Calculated properties

We ran r2SCAN on LiCa4Tl3 in No. 166 and found that its D_calc is 5.65 g/cm^3, its ΔE vs. competing phases is -2 meV atom⁻¹, its cohesive energy is 2.47 eV per atom and its DOS at the Fermi level is 0.39 per eV per atom.

When GeSiB5 in No. 5 is calculated with r2SCAN+rVV10, the D_calc is 3.39 g/cm^3, the ΔE vs. competing phases is 118 meV atom⁻¹ and the cohesive energy is 5.68 eV per atom.

When KInS2 in No. 166 is calculated with r2SCAN+rVV10, the D_calc is 3.83 g/cm^3, the ΔE vs. competing phases is 10 meV atom⁻¹ and the cohesive energy is 3.58 eV per atom.

We ran r2SCANh on CdGa24P24S in No. 160 (nonmagnetic calculation) and found that its D_calc is 4.17 g/cm^3.

When Ge4As2Te7 in No. 160 is calculated with r2SCAN+rVV10, the D_calc is 6.22 g/cm^3, the ΔE vs. competing phases is 25 meV atom⁻¹, the cohesive energy is 3.07 eV per atom and the DOS at the Fermi level is 0.03 per eV per atom. In experiments on Ge4As2Te7 (trigonal, R-3m), the density is 6.3 g/cm³ (X-ray density).

When ScS2 in No. 160 is calculated with rev-vdW-DF2, the D_calc is 2.76 g/cm^3 and the ΔE vs. competing phases is 368 meV atom⁻¹.

We ran r2SCAN+U on 2H-CuFeO2 in P63/mmc and found that its D_calc is 5.50 g/cm^3 and its ΔE vs. competing phases is 12 meV atom⁻¹. In the lab, CuFeO2 (delafossite, R-3m) shows a density of 5.52 g/cm³ (calculated from cell of artificial material, X-ray density).

We ran r2SCAN on Zr3O2 in No. 38 and found that its D_calc is 6.70 g/cm^3, its cohesive energy is 6.86 eV per atom and its DOS at the Fermi level is 0.169 per eV per atom.

We ran r2SCAN on rutile-type VF2 and found that its D_calc is 3.98 g/cm^3, its ΔE vs. competing phases is -114 meV atom⁻¹ and its cohesive energy is 5.19 eV per atom. In experiments on it, the density is 3.96 g/cm³ (293 K).

When CrSiS3 in No. 162 is calculated with r2SCAN+rVV10, the D_calc is 3.05 g/cm^3, the ΔE vs. competing phases is 33 meV atom⁻¹ and the cohesive energy is 4.38 eV per atom.

We ran r2SCAN on Ba6Sn2NBr in I4/m and found that its D_calc is 4.90 g/cm^3, its ΔE vs. competing phases is 38 meV atom⁻¹ and its cohesive energy is 3.49 eV per atom.

We ran r2SCAN on MoB3As5 in No. 156 and found that its D_calc is 6.03 g/cm^3 and its cohesive energy is 4.40 eV per atom.

When AgSc2AsTe2 in R-3m is calculated with r2SCAN+rVV10, the D_calc is 6.11 g/cm^3, the ΔE vs. competing phases is 26 meV atom⁻¹, the cohesive energy is 4.41 eV per atom and the DOS at the Fermi level is 0.07 per eV per atom.

We ran r2SCAN on Sc4S3 in No. 65 and found that its D_calc is 3.41 g/cm^3, its ΔE vs. competing phases is 11 meV atom⁻¹ and its DOS at the Fermi level is 0.47 per eV per atom.

When Cu3O2 in Cmmm is calculated with r2SCAN+U, the D_calc is 4.74 g/cm^3 and the ΔE vs. competing phases is 55 meV atom⁻¹.

When KLiBaMgP2 in No. 51 is calculated with r2SCAN, the D_calc is 2.87 g/cm^3 and the cohesive energy is 3.01 eV per atom.

We ran r2SCAN on CaSi7As2 in No. 115 and found that its D_calc is 3.05 g/cm^3, its ΔE vs. competing phases is 106 meV atom⁻¹ and its cohesive energy is 4.26 eV per atom.

When Ti3Nb4WC8 in No. 139 is calculated with r2SCAN, the D_calc is 7.69 g/cm^3, the cohesive energy is 7.49 eV per atom and the DOS at the Fermi level is 0.323 per eV per atom.

We ran r2SCAN on Be5Al6O14 in P21 and found that its D_calc is 3.48 g/cm^3, its ΔE vs. competing phases is 151 meV atom⁻¹ and its cohesive energy is 6.25 eV per atom.

We ran PBEsol on PrAg2Al3 in No. 191 and found that its D_calc is 6.35 g/cm^3 and its DOS at the Fermi level is 0.28 per eV per atom.

We ran r2SCAN on Ba9Mn7O21 in No. 167 and found that its D_calc is 6.01 g/cm^3, its ΔE vs. competing phases is 1 meV atom⁻¹ and its cohesive energy is 5.36 eV per atom.

We ran r2SCAN on BaSrHf2O6 in No. 31 and found that its D_calc is 7.96 g/cm^3, its ΔE vs. competing phases is 13 meV atom⁻¹ and its cohesive energy is 7.00 eV per atom.

We ran r2SCAN+rVV10 on RbCu3Se2 in C2/m and found that its D_calc is 5.99 g/cm^3 and its cohesive energy is 3.62 eV per atom.

We ran r2SCAN on Ti5O in No. 71 and found that its D_calc is 4.75 g/cm^3, its ΔE vs. competing phases is 95 meV atom⁻¹, its cohesive energy is 5.31 eV per atom and its DOS at the Fermi level is 0.75 per eV per atom.